First-principles data

DFT (r2SCAN) predicts that LaAlHfO₅ (space group C2/c, monoclinic) has a ρ of 6.723 g/cc, an average nearest-neighbor distance ⟨dNN⟩ of 1.966 Å, a unit-cell parameter a of 7.406 Å, a b of 8.192 Å, a c-axis length of 7.638 Å and an angle between the a and c axes of the conventional cell of 115.2 degrees.

DFT (r2SCAN) predicts that In₃GaBP₅ (space group R3m, rhombohedral) has a ρ of 4.413 g/cc, an average nearest-neighbor distance ⟨dNN⟩ of 2.335 Å, a unit-cell parameter a of 3.936 Å, a c-axis length of 48.80 Å and an average distance from the P site to its first coordination shell of 2.429 Å.

DFT (r2SCAN) predicts that RbHgNO3Cl2 (space group P63/mmc) has a ρ of 4.230 g/cc, an average nearest-neighbor distance ⟨dNN⟩ of 1.925 Å, a unit-cell parameter a of 5.749 Å, a c-axis length of 11.49 Å and a ⟨dNN⟩ (Rb site, 12-fold coordination) of 3.448 Å.

r2SCAN+D3(BJ) gives HfZrTaS₆ (space group P3m1, trigonal) a ρ of 5.558 g/cc, an average nearest-neighbor distance ⟨dNN⟩ of 2.520 Å, a unit-cell parameter a of 3.552 Å, a c-axis length of 17.59 Å and a ⟨dNN⟩ (S site, 3-fold coordination) of 2.520 Å.